DFT results

Calculations on a (010)-oriented Sc₂V₂O₇ surface (C2/m) (4.4 Å thin film) with r2SCAN yield an IP of 2.86 eV. With PBEsol, we obtain for the (100) surface of Ag2CuPS4 (I-4) (11.1 Å film) a CBM depth below vacuum of 4.20 eV.